6.9 O atoms/nm² at the interface between CsCl-type NiAl(110) and CsCl-type NiAl(110), bottom-to-top order, close-packed directions parallel / RPBE (remark: the same calculation in r2SCAN missed its lab check; an idealized interface; the parted faces rebuild) / minimum work of separation 2.13 J/m²
Σ9 [1-10] ATGB with (5 5 11) and (1 1 13) boundary planes in Rh (fcc) / GGA-PBEsol (remark: not checked against measurements; may depend on the cell's size) / ideal work of separation 4.57 J/m²
Σ13 [0001] symmetric tilt grain boundary with (31-40) boundary planes in TiB2 (AlB2 structure) / GGA-PBEsol (remark: not checked against measurements) / ideal work of separation 6.30 J/m²
the (21-32) twin boundary in hcp Re / GGA-PBEsol (remark: not checked against measurements) / ideal work of separation 6.18 J/m²
Σ83 (992)[1-10] symmetric tilt grain boundary in bcc Ta / RPBE (remark: not checked against measurements; may depend on the cell's size) / ideal work of separation 3.63 J/m²
Σ75 (7-51)[11-2] symmetric tilt grain boundary in bcc Mo / r²SCAN (remark: not checked against measurements) / ideal work of separation 4.47 J/m²
the bcc W(110) / 7 C atoms per nm² / fcc Cu(111) junction, listed from the bottom up, matched at 14:18 surface cells, strained by up to 1.3%, each crystal's close-packed rows turned from the last one's by 6° / r²SCAN (remark: this method missed its lab check; an idealized interface; a lower structure may exist) / minimum work of separation 2.69 J/m²
the (311) twin boundary in rutile TiO2 / r²SCAN (remark: not checked against measurements; may depend on the cell's size; the cut leaves faces that lie above the crystal's plain ones) / ideal work of separation 1.91 J/m²
the (40-45) twin boundary in WC-type TaN / GGA-PBEsol (remark: not checked against measurements; a lower structure may exist; the cut leaves faces that lie above the crystal's plain ones) / ideal work of separation 4.76 J/m²
Σ57(774)[1-10] STGB in bcc W / GGA-PBEsol (remark: not checked against measurements) / ideal work of separation 5.10 J/m²
the (-112) twin boundary in monoclinic ZrO2 / GGA-PBEsol (remark: not checked against measurements; a lower structure may exist; may depend on the cell's size) / ideal work of separation 1.46 J/m²
fcc Al Σ33(714)/[11-2] symmetric tilt boundary / RPBE (remark: not checked against measurements) / ideal work of separation 1.35 J/m²
(103) twin interface in NiSi (MnP type) / RPBE (remark: not checked against measurements; a lower structure may exist; the cut leaves faces that lie above the crystal's plain ones) / ideal work of separation 3.03 J/m²
O-decorated interface (6.7 O/nm²) between two C40 TaSi2(0001) crystals, bottom-to-top order, close-packed directions parallel / RPBE (remark: the same calculation in r2SCAN missed its lab check; an idealized interface; the parted faces rebuild; a lower structure may exist) / minimum work of separation 1.41 J/m²
twin boundary on the (321) plane in C11b WSi2 / GGA-PBEsol (remark: not checked against measurements) / ideal work of separation 3.77 J/m²
Ir2Si-terminated MnP-type IrSi(101) / 7.3 Cl atoms per nm² / Ir2Si-terminated MnP-type IrSi(101) junction, stack order from bottom to top, close-packed directions parallel, twin-related electrodes / RPBE (remark: the same calculation in r2SCAN missed its lab check; an idealized interface; the parted faces rebuild) / minimum work of separation 0.16 J/m²
β-Ga2O3 twin boundary with twin plane (001) / r²SCAN (remark: not checked against measurements; the cut leaves faces that lie above the crystal's plain ones) / ideal work of separation 2.67 J/m²
Σ25(430) STGB (rotation axis [001]) in face-centered cubic Au / RPBE (remark: not checked against measurements; may depend on the cell's size) / ideal work of separation 1.09 J/m²
Σ17(530)[001] symmetric tilt grain boundary of fcc copper / RPBE (remark: not checked against measurements) / ideal work of separation 2.05 J/m²
FCC Ir symmetric tilt grain boundary (Σ29, tilt axis [001], plane (520)) / RPBE (remark: not checked against measurements) / ideal work of separation 3.84 J/m²
the D022 Al3Nb(112) / 7.3 F atoms per nm² / D022 Al3Nb(112) junction, listed from the bottom up, close-packed rows parallel, the two leads aligned / r²SCAN (remark: this method missed its lab check; an idealized interface; the parted faces rebuild; a lower structure may exist) / minimum work of separation 1.33 J/m²
hcp Ru(0001) / 7.1 C atoms per nm² / fcc Rh(111) junction, bottom-to-top order, ≤0.3% strain, close-packed directions aligned / GGA-PBEsol (remark: the same calculation in r2SCAN missed its lab check; an idealized interface; a lower structure may exist) / minimum work of separation 4.22 J/m²
Σ83 (735)[11-2] symmetric tilt grain boundary in rock-salt MgO / r²SCAN (remark: not checked against measurements) / ideal work of separation 2.43 J/m²
Σ9 (114)[1-10] symmetric tilt grain boundary in rock-salt TiN / r²SCAN (remark: not checked against measurements) / ideal work of separation 2.17 J/m²